First-principles data

r²SCAN predicts that a (11-20)-oriented rhombohedral BaBiO3 surface (9.3 Å thick layer) has a surface energy per unit area of 0.63 J m-2.

PBEsol+DMFT gives Sb_Mn in As1 Cs1 Mn1 [P4/nmm, No. 129] (1 in every 8 substituted) a largest persistent d-electron local moment in the paramagnet of 3.619 μB and a maximum instantaneous local moment of a d shell of 3.763 μB.

r2SCAN+SOC gives As_Si in Ir1 Pt1 Si1 [F-43m, No. 216] (1 in every 8 substituted) a ΔE_sub of 1.70 eV.

PET-OMat-S (machine-learned potential) predicts that a (100)-oriented Al1 Cu2 In1 Se4 surface [I-42m, No. 121] (8.5 Å thick layer) has a surface energy per unit area of 0.60 J m-2.

r2SCAN+SOC gives Ru5Pt4 [I4/mmm] (remark: doubtful: it includes the strain energy of another functional's geometry) a heat of formation of -0.01 eV per atom.

HSE03 predicts that an isolated sheet of Bi1 Sb1 Te3 [R3m, No. 160] (3-layer stack) (remark: doubtful) has an electron affinity (EA) of 4.47 eV.

HSE predicts that Pb5 S2 Se4 Sn1 [P2/m, No. 10] has a heat of formation of -0.55 eV per atom.

r²SCAN gives neutral Mg_Sn in Mg1 O4 Sn1 Zn1 [Imma, No. 74] (relative to the pure elements, supercell of 28 atoms) (remark: doubtful) an E_form of 1.25 eV.

r²SCAN gives the (100) surface of Sc2BiO [P4/nmm] (10.5 Å film) a surface energy per unit area of 1.00 J m-2.

r²SCAN gives a (110)-oriented Fe4 Ir1 surface [I4/m, No. 87] (4.6 Å thick layer) a work function φ of 3.94 eV.

v2-sregTM gives CrAl [P4/nmm] a DOS near EF (about ±0.4 eV) of 0.548 states/eV per atom.

rVV10 gives a neutral S interstitial in In8Te4Se3S [P3m1] (48-atom cell) a largest atomic shift in the host crystal of 0.825 angstrom.

r2SCAN+rVV10 predicts that neutral O_i in Al6 Ni5 Pt1 [Pmmm, No. 47] (24-atom supercell) has a DOS near EF (about ±0.4 eV) of 0.355 states/eV per atom.

r²SCAN gives Ag1 Pd3 [P63/mmc, No. 194] a unit cell dimension a of 5.565 angstrom, a c-axis length of 4.641 angstrom, a ρ_calc of 11.40 g/cm3, an average nearest-neighbor distance of 2.767 angstrom and a minimum interatomic distance of 2.762 angstrom.

r²SCAN gives Re_Ge in Ge1 La2 Mg1 O6 [R-3, No. 148] (1 in every 4 substituted) (remark: doubtful) a theoretical widest band gap in the vicinity of the Fermi level of 2.071 eV.

GGA-PBEsol predicts that Ba substituting for Ca in CaZr2TeO8 [Cmmm] (1 in 4) has a ΔE_sub of 2.22 eV.

HSE gives Fe3Pt6MnNi2 [C2/m] (remark: not the ground state) a DOS near EF (about ±0.4 eV) of 0.297 states/eV per atom, a spin polarization P close to the Fermi level of -34.15 %, a highest spin moment of any atom of 4.279 μB and a ΔH_mix relative to FePt2Ni (P4/mmm) and FePt2Mn (P4/mmm) of 18.51 meV/atom.

PBEsol+D3(BJ) gives As2 Ba1 Cd1 Sr1 [Cmc21, No. 36] a theoretical band gap of 0.52 eV.

HSE gives neutral Sn_Ge (site 5 of 6) in C1 Ge6 Sn5 [Cm, No. 8] (36-atom supercell) a DOS near EF (about ±0.4 eV) of 0.077 states/eV per atom.

GGA-PBEsol predicts that Mg2 Pt2 Rh2 Sc1 Ti1 [P-42m, No. 111] has a DOS near EF (about ±0.4 eV) of 0.537 states/eV per atom.

GGA-PBEsol predicts that Co2 O7 V2 [C2/m, No. 12] (remark: without LO-TO splitting) has a highest Γ-point phonon frequency of 833 cm⁻¹.

DFT-LDA gives a (100)-oriented Cu8 Se1 surface [I4/mmm, No. 139] (3.9 Å thick layer) (remark: doubtful: it includes the strain energy of another functional's geometry) a surface energy per unit area of 2.25 J m-2.

r²SCAN gives the (100) surface of V3W3Mo2 [Immm] (4.6 Å film) a surface energy per unit area of 3.63 J m-2.

PET-OMat-S (machine-learned potential) predicts that Ba1 Ca1 La1 [P4/nmm, No. 129] (remark: without LO-TO splitting) has a highest Γ-point phonon frequency of 136 cm⁻¹.

rMS-RPBEl predicts that neutral V_Pt in Pt4 Si4 Ti3 [C2/m, No. 12] (33-atom supercell) has a DOS near EF (about ±0.4 eV) of 0.509 states/eV per atom.

HSE gives a (10-11)-oriented Ca1 O3 Ti1 surface [R-3, No. 148] (13.1 Å thick layer) a surface energy per unit area of 0.98 J m-2.

PET-MAD-S 1.6 (machine-learned potential) predicts that Ag1 Al1 Zr1 [P63/mmc, No. 194] has an elastic stiffness coefficient c44 of 50.72 GPa, a VRH Poisson's ratio of 0.302, a longitudinal sound velocity vl (polycrystalline) of 4.974 km s⁻¹, an aggregate shear-wave velocity VS of 2.647 km s⁻¹ and an elastic Debye temperature θD of 332.5 K.

WC predicts that Ca1 Ni4 O8 [R-3m, No. 166] has a DOS near EF (about ±0.4 eV) of 0.591 states/eV per atom, a spin polarization P close to the Fermi level of 29.28 % and a highest spin moment of any atom of 1.302 μB.

HISS gives a (110)-oriented Ag5 Au1 surface [P4/mmm, No. 123] (6.1 Å thick layer) (remark: doubtful: it includes the strain energy of another functional's geometry) a surface energy per unit area of 0.90 J m-2.

r²SCAN gives BaAgVTe3 [P21/m] a mean atomic volume of 29.7 Å^3/atom.

MACE-MPA-0+D3(BJ) (machine-learned potential) predicts that the (110) surface of BeHgS2 [I-42d] (7.7 Å film) has a surface energy per unit area of 0.61 J m-2.

HISS gives neutral Vac_V (site 3 of 7) in Pd3 V13 [Amm2, No. 38] (32-atom supercell) a DOS near EF (about ±0.4 eV) of 0.744 states/eV per atom.